Computed values

GGA-PBE gives zircon-type ScAsO4 (I41/amd) a total magnetic moment per atom of 0.00 Bohr magnetons per atom.